## amorphous indium zinc oxide with an atomic In:Zn ratio of 1:5, Zn atom (bonded to 4 O; 1.90 Å from the defect) at an O vacancy holding one H (charge +1; as H on metal; the missing O was bonded to 4 Zn; nearest metals Zn at 1.9 Å, Zn at 2.0 Å, Zn at 2.1 Å, Zn at 3.1 Å and Zn at 3.1 Å)
r2SCAN results
remark: such values missed their lab check; a learned potential made the glass
⁶⁷Zn quadrupole coupling C_Q (eQV_zz/h): 17.5 MHz
asymmetry parameter of the nuclear quadrupole interaction: 0.55

## amorphous Ga-Zn oxide (Ga:Zn = 1:5), Zn atom (bonded to 4 O; 3.51 Å from the defect) at an O vacancy holding one H (charge -1; as H on metal; the missing O was bonded to 1 Ga and 3 Zn; nearest metals Ga at 1.7 Å, Zn at 1.8 Å, Zn at 2.3 Å, Zn at 2.6 Å and Zn at 3.1 Å)
LAK on r²SCAN geometries results
remark: such values missed their lab check; a learned potential made the glass; it may ionize in a larger cell; metals trap two of the electrons, and in HSE06 such forms are almost never as stable as charge +1
⁶⁷Zn quadrupole coupling C_Q (eQV_zz/h): -24.0 MHz

## amorphous indium zinc oxide with an atomic In:Zn ratio of 1:2, Zn atom (bonded to 4 O at 1.96 to 1.99 Å), defect-free quenched configuration #4
LAK on r²SCAN geometries results
remark: such values missed their lab check; a learned potential made the glass
⁶⁷Zn quadrupole coupling C_Q (eQV_zz/h): -10.4 MHz

## amorphous indium zinc oxide with an atomic In:Zn ratio of 2:1, Zn atom (bonded to 4 O at 1.91 to 1.96 Å), defect-free quenched configuration #5
LAK on r²SCAN geometries results
remark: such values missed their lab check; a learned potential made the glass
⁶⁷Zn quadrupole coupling C_Q (eQV_zz/h): 15.2 MHz

## amorphous multicomponent oxide with In, Ga and Zn cations in a mole ratio of 2:1:2, Zn atom (bonded to 4 O at 1.90 to 2.17 Å), defect-free quenched configuration #7
LAK on r²SCAN geometries results
remark: such values missed their lab check; a learned potential made the glass
⁶⁷Zn quadrupole coupling C_Q (eQV_zz/h): 21.0 MHz

## amorphous multicomponent oxide with In, Ga and Zn cations in a mole ratio of 1:3:6, Zn atom (bonded to 4 O; 2.84 Å from the defect) at interstitial H (charge -1; as H on metal; nearest metals Zn at 1.6 Å, Zn at 1.7 Å, Zn at 2.8 Å, Zn at 2.8 Å and Ga at 2.9 Å)
LAK on r²SCAN geometries results
remark: such values missed their lab check; a learned potential made the glass; usually not the lowest form at this charge; includes a lasting rearrangement of the glass
⁶⁷Zn quadrupole coupling C_Q (eQV_zz/h): 13.8 MHz

## amorphous gallium zinc oxide with an atomic Ga:Zn ratio of 5:1, Zn atom (bonded to 4 O; 3.97 Å from the defect) at an O vacancy (charge 0; the missing O was bonded to 3 Ga; nearest metals Ga at 1.5 Å, Ga at 1.6 Å, Ga at 2.1 Å, Ga at 3.6 Å and Ga at 3.7 Å)
LAK on r²SCAN geometries results
remark: such values missed their lab check; a learned potential made the glass
⁶⁷Zn quadrupole coupling C_Q (eQV_zz/h): 27.3 MHz

## amorphous multicomponent oxide with In, Ga and Zn cations in a mole ratio of 1:2:1, Zn atom (bonded to 5 O; to 4 O without the defect; 3.60 Å from the defect) at interstitial H (charge -1; as a hydroxyl; nearest metals Ga at 2.5 Å, Ga at 2.5 Å, Ga at 2.8 Å, In at 2.8 Å and In at 3.0 Å)
HSE06 on r²SCAN geometries results
remark: such values missed their lab check; a learned potential made the glass; it may ionize in a larger cell; metals trap two of the electrons, and in HSE06 such forms are almost never as stable as charge +1; includes a lasting rearrangement of the glass
⁶⁷Zn quadrupole coupling C_Q (eQV_zz/h): 19.0 MHz

## amorphous Ga-Zn oxide (Ga:Zn = 1:2), Zn atom (bonded to 4 O; to 3 O without the defect; 3.16 Å from the defect) at interstitial H (charge +1; as a hydroxyl; nearest metals Zn at 2.4 Å, Zn at 2.5 Å, Zn at 2.6 Å, Zn at 3.2 Å and Zn at 3.2 Å)
HSE06 on r²SCAN geometries results
remark: such values missed their lab check; a learned potential made the glass
⁶⁷Zn quadrupole coupling C_Q (eQV_zz/h): 31.8 MHz

## amorphous multicomponent oxide with In, Ga and Zn cations in a mole ratio of 2:1:1, Zn atom (bonded to 4 O; 3.74 Å from the defect) at an O vacancy with one H 3.1 Å away (charge -1; as H on metal; the missing O was bonded to 1 Ga and 2 Zn; the metals nearest to the vacant site are Zn at 1.6 Å, Ga at 1.6 Å, Zn at 2.2 Å, Zn at 2.6 Å and In at 3.3 Å)
HSE06 on r²SCAN geometries results
remark: such values missed their lab check; a learned potential made the glass; the structure isn't a minimum in HSE06; it may ionize in a larger cell; metals trap two of the electrons, and in HSE06 such forms are almost never as stable as charge +1
⁶⁷Zn quadrupole coupling C_Q (eQV_zz/h): 21.5 MHz

## amorphous In-Ga-Zn oxide (In:Ga:Zn = 1:1:4), Zn atom (bonded to 4 O; to 5 O without the defect; 2.67 Å from the defect) at interstitial H (charge -1; as a hydroxyl; nearest metals Zn at 2.5 Å, Zn at 2.7 Å, Zn at 2.8 Å, Zn at 2.8 Å and Ga at 3.0 Å)
HSE06 on r²SCAN geometries results
remark: such values missed their lab check; a learned potential made the glass; metals trap two of the electrons, and in HSE06 such forms are almost never as stable as charge +1
⁶⁷Zn quadrupole coupling C_Q (eQV_zz/h): -27.3 MHz

## amorphous Ga-Zn oxide (Ga:Zn = 1:1), Zn atom (bonded to 4 O; 3.79 Å from the defect) at interstitial H (charge +1; as a hydroxyl; nearest metals Ga at 2.4 Å, Zn at 2.4 Å, Ga at 2.7 Å, Ga at 2.7 Å and Zn at 2.9 Å)
HSE06 on r²SCAN geometries results
remark: such values missed their lab check; a learned potential made the glass; includes a lasting rearrangement of the glass
⁶⁷Zn quadrupole coupling C_Q (eQV_zz/h): 22.1 MHz